Simulation summary

| Crystal | Space group | observed | Theory | Formation enthalpy [eV per atom] |
|---|---|---|---|---|
| KCdSb | #129 | - | r2SCAN | -0.53 |
| NiCoO3 | R3 | - | r²SCAN+rVV10 | -1.26 |
| W4Fe11Al5 | I4/m | - | r2SCAN | -0.08 |
| Li5Pd6In5 | P-1 | - | r²SCAN+rVV10 | -0.52 |
| NaTl3VCl6 | #166 | - | r²SCAN+U | -1.42 |
| Ba3CoFe2O9 | P63mc | - | r2SCAN | -2.17 |
| Na2TeO4 | C2/c | Na2TeO4 (phase not stated): formation enthalpy = -313 kcal/mol (298 K) | PBE | -1.37 |
| CsK2Au3As2 | #166 | - | r2SCAN | -0.61 |